Task: estimate the GGA-PBEsol result for LiAgGa2Se3Te (space group P1) (remark: doubtful).
Answer: mean electronic relative permittivity 8.128 and long-wavelength refractive index (mean over directions) 2.851

Task: estimate the GGA-PBEsol result for TlInSeCl6 (space group I-4).
Answer: mean electronic relative permittivity 5.132 and long-wavelength refractive index (mean over directions) 2.265

Experiment gives unstrained BaO (Fm-3m) a refractive index of 1.9 (at 589 nm). Experiment gives unstrained BaO (rocksalt, Fm-3m) an electronic permittivity of 3.83.
Q: What does EV93 give for rock salt barium monoxide (space group Fm-3m) (+2.4% (001) biaxial strain, out-of-plane dimension fixed)?
A: The mean electronic relative permittivity is 3.982, the long-wavelength refractive index (mean over directions) is 1.996 and the birefringence (extraordinary less ordinary index) is 0.019.

Q: What does r²SCAN give for PbTa2O6 (space group P4/mmm)?
A: The mean electronic relative permittivity is 5.467, the long-wavelength refractive index (mean over directions) is 2.338 and the birefringence (extraordinary less ordinary index) is -0.062.

Task: estimate the HLE16 result for BaO3 (space group Aea2) (at 10 GPa).
Answer: mean electronic relative permittivity 2.809 and long-wavelength refractive index (mean over directions) 1.676

Task: estimate the GGA-PBEsol result for Ba2ZnCd3O6 (space group C2) (remark: doubtful).
Answer: mean electronic relative permittivity 5.453 and long-wavelength refractive index (mean over directions) 2.335

Q: What does r2SCAN+D3(BJ) give for Rb2AgRhF6 (space group Fm-3m)?
A: The mean electronic relative permittivity is 3.206, the long-wavelength refractive index (mean over directions) is 1.790 and the birefringence (extraordinary less ordinary index) is 0.000.

Q: What does GGA-PBEsol give for the lithium cadmium indium selenide LiCdInSe3 (space group Cm) (+2.4% biaxial strain parallel to (001)) (remark: doubtful)?
A: The mean electronic relative permittivity is 6.756 and the long-wavelength refractive index (mean over directions) is 2.599.

When BaO2 (I4/mmm) is measured, the refractive index is 1.775 (at 589 nm, middle principal value).
Task: estimate the r2SCAN+D3(BJ)-ATM result for BaO2 (space group Immm).
Answer: mean electronic relative permittivity 3.221 and long-wavelength refractive index (mean over directions) 1.795

Q: What does PBEsol+U give for zinc titanium nitride (ZnTiN2) (space group P3m1)?
A: The mean electronic relative permittivity is 11.85 and the long-wavelength refractive index (mean over directions) is 3.442.

Q: What does r2SCAN+D4 give for Li2AgPSe2S2 (space group Fmm2)?
A: The mean electronic relative permittivity is 5.433 and the long-wavelength refractive index (mean over directions) is 2.331.

Q: What does GGA-PBEsol give for CaS3 (space group Aea2) (remark: doubtful)?
A: The mean electronic relative permittivity is 6.906 and the long-wavelength refractive index (mean over directions) is 2.628.

Q: What does r²SCAN give for Sr2Al2Si2P5N (space group P1)?
A: The mean electronic relative permittivity is 8.081 and the long-wavelength refractive index (mean over directions) is 2.843.

Q: What does r²SCAN give for pyrochlore indium pyrosilicate?
A: The mean electronic relative permittivity is 3.884, the long-wavelength refractive index (mean over directions) is 1.971 and the birefringence (extraordinary less ordinary index) is 0.000.

Q: What does GGA-PBEsol give for MgGa2SiP4 (space group I-42m) (same cell size and shape as MgGa2SiAs4) (remark: doubtful)?
A: The mean electronic relative permittivity is 10.93 and the long-wavelength refractive index (mean over directions) is 3.306.

When unstrained Li3As (P63/mmc) is measured, the refractive index is 2.28 (at 589 nm, only one index listed).
Q: What does GGA-PBEsol give for trilithium arsenide (Li3As) (space group Pm-3n) (same cell size and shape as Li3P) (remark: doubtful)?
A: The mean electronic relative permittivity is 9.643 and the long-wavelength refractive index (mean over directions) is 3.105.